DFT results

AlPO4 (space group P21) | PBEsol | lowest optical phonon at the zone centre (negative if imaginary) 27.99 cm⁻¹
InAl3Sb2P2 (space group P3m1, #156), under uniaxial strain of +1.5% in the [1-100] direction | PET-MAD-S 1.6 (machine-learned potential) | lowest optical phonon at the zone centre (negative if imaginary) 42.25 cm⁻¹
AuSbAs (space group P3m1, #156) | PBEsol | lowest optical phonon at the zone centre (negative if imaginary) 81.96 cm⁻¹
ZnTaPt2 (space group Pmm2, #25) | PBEsol | lowest optical phonon at the zone centre (negative if imaginary) 62.81 cm⁻¹ | electron-phonon coupling constant λ 0.613 | electrons' mean free path at 300 K 4.080 nm